[r2SCAN] Sc6Cu5Zn in Cmmm, (010) surface, 20.5 Å film: average nearest-neighbor distance ⟨dNN⟩ = 2.727 Å, distance between the top and bottom atomic planes of the slab = 18.57 Å, closest atom–atom distance = 2.638 Å
[r2SCAN] Ca2Pd6Sb in C2/m, (100) surface, 14.2 Å film: average nearest-neighbor distance ⟨dNN⟩ = 2.674 Å, distance between the top and bottom atomic planes of the slab = 12.26 Å, closest atom–atom distance = 2.543 Å
[PBEsol] Mn-Fe-Co compound MnFe3Co3 in R3m, (11-20) surface, 6.1 Å thick layer (remark: doubtful): average nearest-neighbor distance ⟨dNN⟩ = 2.362 Å, distance between the top and bottom atomic planes of the slab = 5.156 Å, closest atom–atom distance = 2.286 Å
[r2SCAN] Heusler TaCo2Al, (110) surface, 4.2 Å thick layer: average nearest-neighbor distance ⟨dNN⟩ = 2.423 Å, distance between the top and bottom atomic planes of the slab = 2.138 Å, closest atom–atom distance = 2.398 Å
[r2SCAN+D3(BJ)] 2H-TaS2 in P6_3/mmc, atomically thin sheet, 3-layer slab: average nearest-neighbor distance ⟨dNN⟩ = 2.467 Å, thickness excluding van der Waals radii = 15.42 Å, average layer-to-layer distance = 6.155 Å
[r2SCAN] scandium zirconium nitride (ScZr4N5) in I4/m, (110) surface, 20.3 Å thick layer: average nearest-neighbor distance ⟨dNN⟩ = 2.215 Å, distance between the top and bottom atomic planes of the slab = 19.30 Å, closest atom–atom distance = 2.063 Å
[HSE06] ordered In0.5Ga0.5P0.5As0.5 in Pmm2, (010) surface, 14.2 Å thick layer: average nearest-neighbor distance ⟨dNN⟩ = 2.468 Å, distance between the top and bottom atomic planes of the slab = 12.70 Å, closest atom–atom distance = 2.343 Å
[PBEsol] Fe-Pt-Pd compound Fe5Pt5Pd2 in C2/m, (100) surface, 12.1 Å thick layer: average nearest-neighbor distance ⟨dNN⟩ = 2.558 Å, distance between the top and bottom atomic planes of the slab = 10.65 Å, closest atom–atom distance = 2.462 Å